Calculated properties

Co(acac)3* → Co(acac)2* + acac* on Co(0001), acac: acetylacetonate; harmonic transition-state theory on RPBE//rev-vdW-DF2 (remark: close to its periodic image, so may depend on the cell's size; it probably has a faster way to split; no saddle, and the path may rise further); log10 of the backward rate constant in s⁻¹ (300 °C, per site at unit coverages) 12.1; log10 of the reaction probability per collision from the gas (300 °C) -26.4
the reaction C2H5* → CH3CH* + H* on Ir(100); RPBE//rev-vdW-DF2 (remark: not checked against measurements); reaction energy (each species adsorbed separately) -0.37 eV
3C-SiC in F4̄3m, #216, Siᵢ center, overall spin moment 0 μB when the defect charge is +4, 1 μB when it is +3; HISS (remark: this method missed its lab check); transition level above valence band (+4/+3) 1.92 eV; transition level below conduction band (+4/+3) 0.83 eV
bare Cr2O3(01-12), reaction Cr* + CH3COOH(g) → Cr(CH3COO)* + H* (on O) at a top Cr atom (originally bonded to 5 O), 1.32 nm² cell; RPBE//r2SCAN+rVV10 (remark: not checked against measurements); reaction energy of the ligand's uptake -1.27 eV
adsorbate-free TiN(100), reaction AlCl3 → AlCl2* + Cl* (dissociative adsorption), in-plane supercell area 1.16 nm²; rev-vdW-DF2//r2SCAN+rVV10 (remark: r2SCAN+rVV10 missed its lab check on barriers); transition-state energy (relative to the separated reactants) -1.48 eV; reverse barrier 0.36 eV
hexagonal Ta₂AlC in P6₃/mmc, #194, diffusion of interstitial nitrogen; PBEsol on rescaled r2SCAN geometries (remark: not checked against measurements); migration barrier for diffusion within the (001) plane (without zero-point energy) 2.62 eV; migration barrier for diffusion within the (001) plane (with zero-point energy from r2SCAN) 2.58 eV
Si, Alᵢ center, charge state +2, 1 unpaired electron, free-carrier scattering neglected, defect concentration 1 × 10²⁰ cm⁻³; PBEsol (partly with r2SCAN force constants) + T-matrix and Boltzmann transport (remark: the same calculation in r2SCAN missed its lab check on dopants that give free carriers; leaves out scattering by the defect's spin or reorientation); lattice thermal conductivity at 200 K 149 W/(m K); lattice thermal conductivity at 400 K 67.8 W/(m K); lattice thermal conductivity at 600 K 44.6 W/(m K)
H2 adsorbed on Si-terminated PtSi(011) (axes b < a < c) precovered with 5.1 H per nm², 1.58 nm² cell; optB88-vdW//rev-vdW-DF2 (remark: the same calculation in rev-vdW-DF2 missed its lab check on clean surfaces); adsorption energy (negative if bound) -0.08 eV
alpha-Al₂O₃, W(Al) center, overall spin moment 1 μB when the defect charge is -2, 0 μB when it is -3; r²SCAN (remark: one charge is never the lowest (negative U); one vibration describes it poorly; a lower state was found; such values missed their lab check); Huang Rhys factor (charge -2, from the geometry of charge -3) 39; effective phonon energy (charge -2, along the -2/-3 configuration coordinate) 36 meV; Huang Rhys factor (charge -3, from the geometry of charge -2) 35; effective phonon energy (charge -3, along the -2/-3 configuration coordinate) 37 meV; emission width at 0 K (hole capture at charge -3) 0.57 eV
gaseous WSCl3, name: trichlorosulfidotungsten; binary-encounter-Bethe (BEB) theory on G0W0 levels//ωB97X-D3(BJ) (remark: not checked against measurements); total electron-impact ionization cross section at 50 eV 18.3 Å²; total electron-impact ionization cross section at 70 eV 18.9 Å²; total electron-impact ionization cross section at 100 eV 17.9 Å²; total electron-impact ionization cross section at 200 eV 13.8 Å²; total electron-impact ionization cross section at 500 eV 7.87 Å²; total electron-impact ionization cross section at 1000 eV 4.72 Å²
a single Pd adatom on Ru(0001); GGA-PBEsol (remark: the same calculation in r2SCAN+rVV10 missed its lab check on metal adatoms); adsorption energy from the free atom (negative if bound) -4.113 eV
IrAl in Pm-3m, Cd migration by the vacancy mechanism, on Al's site, paired with a vacancy of Al; r²SCAN; Bader charge of Cd (at the transition state) 0.52 e; magnetic moment of Cd (at the transition state) 0 μB; relaxation volume (at the transition state) 7.1 Å³; shortest Cd-Ir distance (at the transition state) 2.45 Å
GaN, F(N)–Li(Ga), charge 0, atom: Li with 3 N at 1.96 to 1.98 Å and 1 F at 2.23 Å, part of the defect; r²SCAN; Bader charge of Li (ground state) 0.84 e
gas-phase reaction Mo(MeCp)(CO)(NO) + Si(OH)3(Si(OH)3) → Mo(Si(OH)3)2(MeCp)(CO)(NO), second reactant: a molecular model of an oxygen vacancy, which is an Si-Si bond; surface modeled: silica; ωB97X-D3(BJ); reaction entropy at 298 K and 1 bar -234.1 J/(mol K); zero-point contribution to the reaction enthalpy 13.7 kJ/mol
AlN, O(N)–Sc(Al), most stable geometry for each charge state; DD-r2SCAN (remark: not checked against measurements); relaxation volume (charge +1, Fermi level at the valence band top) 5.5 Å³; relaxation volume (charge +1, Fermi level at the conduction band bottom) 12.5 Å³; slope of the formation energy with tensile biaxial strain in the (001) plane (charge +1, Fermi level at the valence band top) -75 meV/%; slope of the formation energy with tensile strain under uniaxial stress along [100] (charge +1, Fermi level at the valence band top, minimum over orientations) -37 meV/%; slope of the formation energy with tensile strain under uniaxial stress along [100] (charge +1, Fermi level at the valence band top, maximum over orientations) -6 meV/%
amorphous In-Ga oxide (In:Ga = 2:1), In atom (neighbours O at 2.11, 2.17, 2.23, 2.26, 2.38 and 2.61 Å; H at 1.86 Å; nearest metal Ga at 3.00 Å; 1.86 Å from the defect) at an O vacancy with one H 2.6 Å away (charge -1; as H on metal; the missing O was bonded to 2 In and 1 Ga; the metals nearest to the vacant site are In at 1.4 Å, In at 1.9 Å, Ga at 2.2 Å, In at 3.4 Å and In at 3.4 Å); r2SCAN ΔSCF (remark: not checked against measurements; a learned potential made the glass; metals trap two of the electrons, and in HSE06 such forms are almost never as stable as charge +1; without the cell's charged background, about 0.2 eV higher per unit of positive charge); core-level In 3d binding-energy shift (relative to its element's mean in the defect-free film) -0.42 eV